Crystal; Theory; Remark; Result
Mo–Nb metallic glass (64 at.% Mo and 36 at.% Nb); r2SCAN; "a learned potential made the glass; this method failed its lab check"; thermal conductivity at 600 K 15.3 W/(m K)
HfCu metallic glass (atomic ratio Hf:Cu = 70:30); r2SCAN; "a learned potential made the glass; this method failed its lab check"; "thermal conductivity at 100 K 1.74 W/(m K); thermal conductivity at 150 K 2.43 W/(m K); thermal conductivity at 200 K 3.12 W/(m K); thermal conductivity at 250 K 3.79 W/(m K); thermal conductivity at 400 K 5.84 W/(m K); thermal conductivity at 500 K 7.24 W/(m K)"
amorphous Ta62Si23B8Ni7; r2SCAN; "a learned potential made the glass; this method failed its lab check"; thermal conductivity at 600 K 8.12 W/(m K)
W–Al–Nb metallic glass (76 at.% W, 18 at.% Al and 6 at.% Nb); r2SCAN; "a learned potential made the glass; some cells are partly ordered; this method failed its lab check"; thermal conductivity at 600 K 9.78 W/(m K)
Zr–W–Ir metallic glass (67 at.% Zr, 28 at.% W and 5 at.% Ir); r2SCAN; "a learned potential made the glass; some cells are partly ordered; this method failed its lab check"; "thermal conductivity at 100 K 2.04 W/(m K); thermal conductivity at 150 K 2.90 W/(m K); thermal conductivity at 200 K 3.73 W/(m K); thermal conductivity at 250 K 4.56 W/(m K); thermal conductivity at 400 K 7.06 W/(m K); thermal conductivity at 500 K 8.76 W/(m K)"
Ti–Cu–B metallic glass (57 at.% Ti, 33 at.% Cu and 10 at.% B); r2SCAN; "a learned potential made the glass; this method failed its lab check"; "thermal conductivity at 100 K 1.82 W/(m K); thermal conductivity at 150 K 2.56 W/(m K); thermal conductivity at 200 K 3.24 W/(m K); thermal conductivity at 250 K 3.89 W/(m K); thermal conductivity at 400 K 5.80 W/(m K); thermal conductivity at 500 K 7.08 W/(m K)"
Ni–Si metallic glass (61 at.% Ni and 39 at.% Si); r2SCAN; "a learned potential made the glass; this method failed its lab check"; "thermal conductivity at 100 K 1.84 W/(m K); thermal conductivity at 150 K 2.63 W/(m K); thermal conductivity at 200 K 3.36 W/(m K); thermal conductivity at 250 K 4.07 W/(m K); thermal conductivity at 400 K 6.14 W/(m K); thermal conductivity at 500 K 7.51 W/(m K)"
amorphous Ta40Ti36Si24; r2SCAN; "a learned potential made the glass; this method failed its lab check"; "thermal conductivity at 100 K 1.53 W/(m K); thermal conductivity at 150 K 2.19 W/(m K); thermal conductivity at 200 K 2.84 W/(m K); thermal conductivity at 250 K 3.49 W/(m K); thermal conductivity at 400 K 5.44 W/(m K); thermal conductivity at 500 K 6.76 W/(m K)"
Ni–Ta–B–P metallic glass (44 at.% Ni, 31 at.% Ta, 18 at.% B and 7 at.% P); r2SCAN; "a learned potential made the glass; this method failed its lab check"; thermal conductivity at 600 K 8.38 W/(m K)
Ni–Ti–P metallic glass (63 at.% Ni, 21 at.% Ti and 16 at.% P); r2SCAN; "a learned potential made the glass; this method failed its lab check"; "thermal conductivity at 100 K 1.88 W/(m K); thermal conductivity at 150 K 2.67 W/(m K); thermal conductivity at 200 K 3.39 W/(m K); thermal conductivity at 250 K 4.07 W/(m K); thermal conductivity at 400 K 6.05 W/(m K); thermal conductivity at 500 K 7.37 W/(m K)"
a-NiB (atomic ratio Ni:B = 60:40); r2SCAN; "a learned potential made the glass; this method failed its lab check"; "thermal conductivity at 100 K 2.04 W/(m K); thermal conductivity at 150 K 2.93 W/(m K); thermal conductivity at 200 K 3.73 W/(m K); thermal conductivity at 250 K 4.49 W/(m K); thermal conductivity at 400 K 6.69 W/(m K); thermal conductivity at 500 K 8.12 W/(m K)"
amorphous Mo52W33B15; r2SCAN; "a learned potential made the glass; this method failed its lab check"; "thermal conductivity at 100 K 2.28 W/(m K); thermal conductivity at 150 K 3.28 W/(m K); thermal conductivity at 200 K 4.24 W/(m K); thermal conductivity at 250 K 5.19 W/(m K); thermal conductivity at 400 K 8.00 W/(m K); thermal conductivity at 500 K 9.91 W/(m K)"